{"compound": "Li7Mn4CoO12", "space_group": "C2, monoclinic", "method": "rSCAN", "remark": "not the ground state", "largest local spin magnetic moment μ_spin [μB]": 3.651}
{"compound": "CdHgMn2S4", "space_group": "P3m1", "system": "on the lattice of CdHgZn2S4", "method": "DFT-HSE06", "largest local spin magnetic moment μ_spin [μB]": 4.288}
{"compound": "RbSn3VO9", "space_group": "P-6c2, hexagonal", "method": "DFT-r2SCAN", "largest local spin magnetic moment μ_spin [μB]": 0.000}
{"compound": "V3Se4S2", "system": "2D slab, on the lattice of Sn3Se4S2", "method": "PW91", "largest local spin magnetic moment μ_spin [μB]": 1.435}
{"compound": "NaCrO2", "space_group": "C2/m", "system": "at 8 GPa", "method": "RPBE", "largest local spin magnetic moment μ_spin [μB]": 2.679}
{"compound": "MoTa2VO8", "space_group": "Cm, monoclinic", "system": "+1% biaxial strain in the (001) plane", "method": "HSEsol", "largest local spin magnetic moment μ_spin [μB]": 1.672}
{"compound": "CaCl2-type vanadium(IV) oxide", "method": "HSEsol", "largest local spin magnetic moment μ_spin [μB]": 1.027}
{"compound": "Rb2KCrF7", "space_group": "P4/mbm, tetragonal", "method": "DFT-r2SCAN", "largest local spin magnetic moment μ_spin [μB]": 1.960}
{"compound": "NaCdVF6", "space_group": "P-31c, trigonal", "method": "PBE+U", "largest local spin magnetic moment μ_spin [μB]": 1.890}
{"compound": "Cu2Cr3O7", "space_group": "P2_1/m, monoclinic", "method": "DFT-r2SCAN", "largest local spin magnetic moment μ_spin [μB]": 2.760}
{"compound": "Rh3O4", "space_group": "Fd-3m, cubic", "method": "revPBE", "largest local spin magnetic moment μ_spin [μB]": 1.696}
{"compound": "Ni2Cu2N", "space_group": "P4/mmm, tetragonal", "system": "+1.6% uniaxial strain along [110]", "method": "DFT-HSE06", "largest local spin magnetic moment μ_spin [μB]": 0.942}
{"compound": "TiCl2", "space_group": "P-3m1", "method": "DFT (LDA)", "remark": "doubtful", "largest local spin magnetic moment μ_spin [μB]": 0.000}
{"compound": "iron dichloride (FeCl2)", "space_group": "C2/m, monoclinic", "system": "+0.5% uniaxial strain along [010]", "experiment": "unstrained FeCl2 (hexagonal, R-3m): ordered moment 4.4 μB (for Fe, neutron diffraction)", "method": "rev-vdW-DF2", "remark": "not the ground state", "largest local spin magnetic moment μ_spin [μB]": 3.444}
{"compound": "CaFeV3O8", "space_group": "Cmc2_1, orthorhombic", "method": "DFT-r2SCAN", "largest local spin magnetic moment μ_spin [μB]": 4.100}
{"compound": "Gd3PtGe2", "space_group": "Pnma, orthorhombic", "method": "PBE+U", "largest local spin magnetic moment μ_spin [μB]": 6.990}
{"compound": "Bi4CrAl7O18", "space_group": "P2, monoclinic", "method": "DFT-r2SCAN", "largest local spin magnetic moment μ_spin [μB]": 2.860}
{"compound": "pyrochlore Y2Mn2O7", "system": "spins ferromagnetic", "method": "PBE+U", "largest local spin magnetic moment μ_spin [μB]": 3.094}
{"compound": "TiIrBr6", "space_group": "C2/c", "method": "DFT-HSE06", "largest local spin magnetic moment μ_spin [μB]": 0.897}
{"compound": "EuIr3Ga2", "space_group": "P6/mmm, hexagonal", "method": "PBE+U", "largest local spin magnetic moment μ_spin [μB]": 6.680}
{"compound": "NaMgCoF6", "space_group": "C2, monoclinic", "method": "PBE+U", "largest local spin magnetic moment μ_spin [μB]": 3.270}
{"compound": "BaFe2S4", "space_group": "P6322", "system": "-2% uniaxial strain along [11-20]", "method": "DFT-PBEsol", "largest local spin magnetic moment μ_spin [μB]": 2.677, "strain energy [meV/atom]": 1.448, "uniaxial stress (tension positive) [GPa]": -0.860}
{"compound": "cobaltous chloride (CoCl2)", "space_group": "P-3m1, trigonal", "experiment": "CoCl2 (rhombohedral, R-3m): ordered moment 3.1 μB (for Co, neutron diffraction)", "method": "DFT (LDA)", "largest local spin magnetic moment μ_spin [μB]": 2.392}
{"compound": "GaFeO3", "space_group": "R-3, rhombohedral", "system": "-3% uniaxial strain along [1-100]", "experiment": "unstrained GaFeO3 (Pc2_1n, Pna21): ordered moment 3.9 μB (for Fe, Fe1 site)", "method": "DFT-PBEsol", "largest local spin magnetic moment μ_spin [μB]": 3.845, "strain energy [meV/atom]": 6.964, "uniaxial stress (tension positive) [GPa]": -7.405}